First-principles data

Task: estimate the PET-OMAD-S (machine-learned potential) result for hexagonal close-packed palladium (-1% biaxial strain parallel to (10-10)).
Answer: frequency of the lowest Γ-point optical mode (negative values denote imaginary frequencies) 73.26 cm-1

Task: estimate the DFT (PBE) result for a nanosheet of ZrSeTe (lattice fixed to that of MoSeTe).
Answer: frequency of the lowest Γ-point optical mode (negative values denote imaginary frequencies) 51.09 cm-1